Calculated properties

Nb10Mo (C2/m), neutral Nb vacancy (site 2 of 5), 33-atom cell by DFT (r2SCAN) -> DOS within ~0.4 eV of EF 1.211 states/eV per atom
Ti2Mn2Co2SnGe (P-4m2) by BLYP (remark: doubtful: it includes the strain energy of another functional's geometry) -> mixing energy relative to TiMnCoGe and TiMnCoSn in the F-43m structure 16.05 meV per atom
Zn5Hg3Se4Te4 (Cm) by DFT (r2SCAN) -> mixing energy relative to Zn2SeTe and Hg2SeTe in the P3m1 structure 17.45 meV per atom
Ba2BiTaO6 (R-3), substitutional Mo impurity at the Bi site, 1 in 4 by r2SCAN+D3(BJ)-ATM -> substitutional energy -1.36 eV
Ba5Bi2O2 (C2/m), (010)-oriented surface, 11.1 Å film by DFT (PBEsol) -> E_surf 0.43 J/m²
La3Co2Ga3 (C2/m) by rMS-RPBEl -> DOS within ~0.2 eV of EF 0.555 states/eV per atom
PdPtGe (I-4m2), (100)-oriented surface, 4.0 Å film by hybrid DFT (HSE06) -> calculated Eg 0.00 eV
VSnO4 (I4_1md), (100)-oriented surface, 9.8 Å film by hybrid DFT (HSE06) -> calculated Eg 0.00 eV
KAu2AsO4 (I-42m) by SCAN -> DOS within ~0.4 eV of EF 0.201 states/eV per atom
Zr3Mn2Zn (P4/mmm), (101)-oriented surface, 12.1 Å film by DFT (PBEsol) -> E_surf 2.02 J/m²
spinel LiCo2O4, neutral antisite Co on the Li sublattice, 28-atom cell by r2SCAN+rVV10 -> DOS within ~0.4 eV of EF 0.702 states/eV per atom, near-EF spin polarization 41.93 %, cell spin magnetic moment 0.565 μB, maximum local spin moment 2.478 μB
V3Mn4Si (R-3m), Pb substituting for Si, 1 in 4 by DFT (r2SCAN) (remark: doubtful) -> a-axis length 4.069 Å, unit cell dimension c 20.09 Å, average distance from the impurity site to the 14 nearest atoms 2.730 Å, relative change in volume per atom 3.740 %
β-lithium aluminum hydride, (001)-oriented surface, 10.4 Å film by DFT (PBEsol) -> calculated Eg 3.90 eV
Hf4AlP (I422), (100)-oriented surface, 6.5 Å film by DFT (r2SCAN) -> E_surf 2.50 J/m²
LaCoIrGe2 (I-4m2) by DFT (LDA) -> DOS within ~0.4 eV of EF 0.682 states/eV per atom
tetragonal SrCuO2, substitutional Mg impurity at the Sr site, 1 in 8 by MGGAC -> DOS within ~0.4 eV of EF 0.196 states/eV per atom
Pd2NiAu3Sn6 (C2/m), (110)-oriented surface, 8.1 Å film by DFT (r2SCAN) -> E_surf 0.93 J/m²
V5Cr4Ni (P4/mmm), (110)-oriented surface, 4.1 Å film by BLYP (remark: doubtful: it includes the strain energy of another functional's geometry) -> E_surf 2.31 J/m²
YPdAu4 (R3m), Cd substituting for Au (6-fold site), 25% Cd by AM05 -> DOS within ~0.4 eV of EF 0.413 states/eV per atom
YZrSe3 (P2_1/m), (010)-oriented surface, 3.8 Å film by v2-sregTM -> VBM depth below vacuum 4.39 eV
Ca2LaNbO6 (R3), substitutional S impurity at the O site (next to 2 Ca, 1 La and 1 Nb), 1 in 18 by hybrid DFT (HSE06) -> average distance from the impurity site to the 4 nearest atoms 2.783 Å, relative change in volume per atom 4.311 %
FeCo5Ni2 (I4/mmm), (100)-oriented surface, 6.9 Å film by DFT (PBEsol) -> E_surf 2.85 J/m²
Na2WO4 (R-3) by vdW-DF3-opt2 -> calculated Eg 4.45 eV
Y2IrSi2, (100) thin film, about 13 Å thick (on the ordered crystal's own axes) by DFT (r2SCAN) -> DOS within ~0.2 eV of EF 0.578 states/eV per atom